Calculated properties

Hf2N2S in P6_3/mmc by DFT (PBE) => hole conductivity effective mass (directional harmonic mean) 0.438 mₑ
CaMg2N2 in P-3m1 by DFT (PBE) => hole conductivity effective mass (directional harmonic mean) 0.493 mₑ, Hill shear modulus 73.12 GPa, aggregate Young's modulus Y (VRH) 176.9 GPa, elastic constant C11 212.1 GPa, elastic constant C12 60.12 GPa
hafnium zirconium titanium oxide Hf2ZrTiO8 in C222, (001) in-plane biaxial strain of +4.5%, no out-of-plane cell relaxation by DFT (PBEsol) (remark: doubtful) => hole conductivity effective mass (directional harmonic mean) 1.924 mₑ
W2Mo2S3Te5 in Pm by DFT (LDA) => hole conductivity effective mass (directional harmonic mean) 2.170 mₑ
Sn2GeSeTe2 in P3m1, +0.5% biaxial strain parallel to (0001) by DFT (LDA) (remark: doubtful: the gap is so narrow that the bands may be inverted) => hole conductivity effective mass (directional harmonic mean) 0.155 mₑ
ScZnInO4 in R3m by DFT (PBEsol) => hole conductivity effective mass (directional harmonic mean) 1.902 mₑ
Li2BaSi4 in Ima2 by DFT (PBE) => hole conductivity effective mass (directional harmonic mean) 0.344 mₑ
In2Ga3AlN6 in Cm, -1.5% biaxial strain in the (100) plane by DFT (PBEsol) (remark: doubtful) => hole conductivity effective mass (directional harmonic mean) 0.320 mₑ
Ga6P5As in P-4m2, uniaxial strain ∥ [100]: +1% by DFT (PBEsol) => hole conductivity effective mass (directional harmonic mean) 0.186 mₑ, elastic strain energy 0.773 meV atom⁻¹, axial stress under uniaxial loading (tensile positive) 1.309 GPa
tungsten molybdenum oxide W2MoO9 in Cmmm by DFT (PBE) (remark: doubtful: the gap is so narrow that the bands may be inverted) => hole conductivity effective mass (directional harmonic mean) 1.917 mₑ
W4SeS7 in Cm, -2% biaxial strain parallel to (100) by optB88-vdW => hole conductivity effective mass (directional harmonic mean) 0.791 mₑ
Mg4TeO7 in F-43m by DFT (PBEsol) (remark: doubtful) => hole conductivity effective mass (directional harmonic mean) 2.128 mₑ
LaBiAl2O6 in I-42m by WC (remark: doubtful) => hole conductivity effective mass (directional harmonic mean) 1.316 mₑ
Li2SiWO6 in P4/m by DFT (r2SCAN) (remark: doubtful) => hole conductivity effective mass (directional harmonic mean) 2.376 mₑ
TiSi4C5 in P3m1 by SCAN => hole conductivity effective mass (directional harmonic mean) 0.709 mₑ
Zn2SeTe in P3m1 by TASK => hole conductivity effective mass (directional harmonic mean) 0.328 mₑ